Q: What does r²SCAN+rVV10 give for a single Mn adatom at a close-packed step of Ir(100)?
A: The distance to the nearest Ir atom (at the step's foot) is 2.60 Å, the Bader charge (at the step's foot) is 0.91 e and the magnitude of its Hirshfeld spin moment (at the step's foot) is 4.34 μB.